According to PBEsol ΔSCF on r²SCAN+rVV10 geometries, an N atom (bonded to 2 H and N, and to Hf of the surface) of intact adsorbed N2H4 on hydroxylated m-HfO₂(001) slab with 7.6 bridge-bonded OH per nm² of surface (at a coverage of 0.95/nm²) (remark: its lab check passed, but had no case like this) has a core-level N 1s binding energy (from the vacuum level of the adsorbate-free surface, calibrated to one measured line) of 406.24 eV.
At the HSE06 ΔSCF on r²SCAN+rVV10 geometries level, a surface N atom (bonded to 2 H and Al, and to Al of the adsorbate; donating 2 H bonds to N; level with the adsorbate-free surface's top heavy atom) beside the adsorbed product of the step N-AlEt2* + N2H4 → N-AlEt(NHNH2)* + C2H6 (earlier: AlEt3 monomer binds at N-H and loses Et as C2H6) on AlN(101̄0) with 1 ML of NH₂ on Al and 1 ML of H on N (1 ML = one per top-layer atom of that element) (at a coverage of 1.08/nm²) (remark: its lab check passed, but had no case like this; the product may have lower forms) shows a core-level N 1s binding energy (from the vacuum level of the adsorbate-free surface, calibrated to one measured line) of 402.73 eV and a core-level N 1s binding-energy shift (relative to the substrate's own line) of 1.79 eV.
At the r²SCAN ΔSCF on r²SCAN+rVV10 geometries level, an N atom (in N2, which has no bond to the surface; bonded to N; one of 2 alike) of reacted N2O (split into N2 (with no bond to the surface) and O (on P)) on bare, unpassivated (110) InP (at a coverage of 0.68/nm²) (remark: its lab check passed, but had no case like this; other products may be lower; less sure, as electrons probably drifted into a level that the hole pulls down; a charge-transfer final state, so the main line may lie higher) shows a core-level N 1s binding energy (from the vacuum level of the adsorbate-free surface, calibrated to one measured line) of 406.11 eV.
According to PBEsol ΔSCF on r²SCAN+rVV10 geometries, an N atom (in C4H12N2Si; bonded to 2 C and Si) of reacted SiH2(NMe2)2 (split into C4H12N2Si (on Ir and O), H (on O) and H (on Ir)) on Ir(111) surface with a 1/4 ML (2×2) oxygen overlayer in fcc hollow sites (at a coverage of 0.98/nm²) (remark: its lab check passed, but had no case like this; other products may be lower) has a core-level N 1s binding energy (from the Fermi level, calibrated to one measured line) of 398.40 eV.
At the LAK ΔSCF on r²SCAN geometries level, an N atom (bonded to 6 Ti at 2.12 to 2.27 Å; 2.9 Å from the defect's centre; 2.2 Å into the electrode from the electrode's outer plane) at O on N's site (in the electrode's outer plane) in a stack of amorphous ZrO2 between TiN(001) electrodes with 5.2 more O per nm² (remark: atoms' shifts narrowly missed their lab check; one small model of the interface) shows a core-level N 1s binding energy (from the Fermi level, calibrated to one measured line) of 396.89 eV and a core-level N 1s binding-energy shift (relative to the mean line inside the electrode without the defect) of -0.34 eV.
According to r²SCAN ΔSCF on r²SCAN+rVV10 geometries, an N atom (in C12H30N3Ti; bonded to 2 C and Ti; one of 3 alike) of the adsorbed product of the step O-H* + Ti(NEt2)4 → O-Ti(NEt2)3* + HNEt2 on hydroxylated anatase TiO2(001), with 4.7 terminal OH per nm² (coverage 0.78 per nm²) (remark: its lab check passed, but had no case like this; the real surface's full reconstruction is left out; the product may have lower forms) has a core-level N 1s binding energy (from the vacuum level of the adsorbate-free surface, calibrated to one measured line) of 402.65 eV.
At the r²SCAN ΔSCF on r²SCAN+rVV10 geometries level, an N atom (bonded to N, and to 3 Co of the surface) of intact adsorbed N2O on pristine cobalt (0001) substrate (at a coverage of 1.19/nm²) (remark: at best metastable, as a reacted form is lower) shows a core-level N 1s binding energy (from the Fermi level, calibrated to one measured line) of 397.76 eV.
At the PBEsol ΔSCF on r²SCAN+rVV10 geometries level, an N atom (in C10H29N5Ta; bonded to 2 C and Ta, and to Si of the surface; N-C 1.50 to 1.51 Å, N-Ta 2.25 Å, N-surface Si 1.84 Å) of reacted Ta(NMe2)5 (split into C8H23N4Ta (on N and Si), H (on N) and C2H6N (on Si)) on bare β-Si3N4(0001) (coverage 0.67 per nm²) (remark: its lab check passed, but had no case like this; the surface is metastable, as it has a lower form; other products may be lower) shows a core-level N 1s binding energy (from the vacuum level of the adsorbate-free surface, calibrated to one measured line) of 405.26 eV and a core-level N 1s binding-energy shift (relative to the substrate's own line) of 2.45 eV.
According to HSE06 ΔSCF on r²SCAN+rVV10 geometries, an N atom (bonded to H and 2 C, and to Al of the surface) of intact adsorbed HNEtMe on bare α-Al₂O₃ (0001) substrate (at a coverage of 0.73/nm²) has a core-level N 1s binding energy (from the vacuum level of the adsorbate-free surface, calibrated to one measured line) of 406.13 eV.
According to r²SCAN ΔSCF on r²SCAN+rVV10 geometries, a surface N atom (bonded to 4 Ta, and to Si of the adsorbate; 0.4 Å above the adsorbate-free surface's top heavy atom) beside intact adsorbed SiH2I2 on distorted cubic TaN(100) without adsorbates (at a coverage of 0.65/nm²) (remark: its lab check passed, but had no case like this; the thin slab distorts; the surface is metastable, as it has a lower form; the slab is probably too thin, so it may be 0.4 eV off; at best metastable, as a reacted form is lower) has a core-level N 1s binding energy (from the Fermi level, calibrated to one measured line) of 398.38 eV, a core-level N 1s binding-energy shift (relative to the substrate's own line) of -0.04 eV, an initial-state part of the N 1s shift (relative to the substrate's own line) of -0.36 eV and a final-state (screening) part of the N 1s shift (relative to the substrate's own line) of 0.32 eV.
At the HSE06 ΔSCF on r²SCAN+rVV10 geometries level, an N atom (in C3H10NOSn; bonded to 2 C and Sn, and to Ga of the surface) of the adsorbed product of the step O-SnMe(NMe2)2* + H2O → O-SnMe(NMe2)(OH)* + HNMe2 (earlier: SnMe(NMe2)3 binds at O-H and loses NMe2 as HNMe2) on InGaZnO₄ (amorphous, 6.9 surface OH per nm²) (at a coverage of 0.86/nm²) (remark: its lab check passed, but had no case like this; one small patch, and a learned potential made the glass; the surface is metastable, as it has a lower form; the product may have lower forms) shows a core-level N 1s binding energy (from the vacuum level of the adsorbate-free surface, calibrated to one measured line) of 404.04 eV.
At the RPBE ΔSCF on r²SCAN+rVV10 geometries level, an N atom (bonded to 2 C and Hf, and to W of the surface) of intact adsorbed HfCp(NMe2)3 on pristine tungsten (110) substrate (at a coverage of 0.88/nm²) (remark: its lab check passed, but had no case like this; partly dissociated, with a bond stretched by over 18%) shows a core-level N 1s binding energy (from the Fermi level, calibrated to one measured line) of 398.52 eV.